Computed values

- rock-salt MgO, missing magnesium atom paired with a substitutional gallium impurity at the magnesium site, charge +1, spin 1, about C2v symmetry, nucleus: O with 6 Mg at 2.08 to 2.14 Å, 2.95 Å from the atom with the most spin, mean of 4 alike: HSE06 principal component of A(¹⁷O) with the smallest absolute value 1.37 MHz, principal component of A(¹⁷O) with the second-largest magnitude 1.38 MHz, ¹⁷O principal hyperfine coupling constant (largest in magnitude) -5.70 MHz, core-polarisation term of the isotropic ¹⁷O HFCC 1.87 MHz
- α-Al2O3, substitutional silver impurity at the aluminum site, charge -1, spin 1/2, about C1 symmetry, nucleus: O with 3 Al at 1.79 to 1.92 Å and 1 Ag at 2.31 Å, 2.31 Å from the atom with the most spin: HSE06 principal component of A(¹⁷O) with the smallest absolute value -0.09 MHz, principal component of A(¹⁷O) with the second-largest magnitude -0.15 MHz, ¹⁷O principal hyperfine coupling constant (largest in magnitude) -11.0 MHz, core-polarisation term of the isotropic ¹⁷O HFCC 2.55 MHz
- monoclinic ZrO2 (space group P21/c), C on O's site next to Ti on Zr's site, charge +1, spin 1/2, on the O site with 3 Zr at a mean 2.09 Å, about C1 symmetry, nucleus: O with 2 Zr at 2.01 to 2.03 Å and 1 Ti at 2.28 Å, 2.61 Å from the atom with the most spin: HSE06 (remark: this charge is never the stable one) principal component of A(¹⁷O) with the smallest absolute value -4.87 MHz, principal component of A(¹⁷O) with the second-largest magnitude -5.36 MHz, ¹⁷O principal hyperfine coupling constant (largest in magnitude) -19.7 MHz, core-polarisation term of the isotropic ¹⁷O HFCC 3.63 MHz
- ferroelectric orthorhombic HfO2, substitutional tantalum impurity at the hafnium site paired with a substitutional strontium impurity at the hafnium site, charge 0, spin 1/2, about C1 symmetry, nucleus: O with 3 Hf at 2.03 to 2.14 Å, 4.55 Å from the atom with the most spin: HSE06 (remark: this charge is never the stable one; the electron may be partly the host's own) principal component of A(¹⁷O) with the smallest absolute value 0.14 MHz, principal component of A(¹⁷O) with the second-largest magnitude 0.23 MHz, ¹⁷O principal hyperfine coupling constant (largest in magnitude) -8.05 MHz, core-polarisation term of the isotropic ¹⁷O HFCC 2.21 MHz
- HfO4Zr (space group Pc, #7), hydrogen at an interstitial site paired with a substitutional tungsten impurity at the hafnium site, polar orthorhombic phase, Hf and Zr in alternate (001) planes, charge 0, spin 1/2, about C1 symmetry, nucleus: O with 1 W at 2.12 Å, 2 Zr at 2.16 to 2.30 Å and 1 Hf at 2.26 Å, 2.12 Å from the atom with the most spin: HSE06 principal component of A(¹⁷O) with the smallest absolute value 4.56 MHz, principal component of A(¹⁷O) with the second-largest magnitude -7.10 MHz, ¹⁷O principal hyperfine coupling constant (largest in magnitude) 7.15 MHz, core-polarisation term of the isotropic ¹⁷O HFCC 1.69 MHz